{"formula": "strontium digallide", "sg": "P6/mmm, hexagonal", "xc": "DFT-PBEsol", "average volume per atom [Å^3/atom]": 25.0}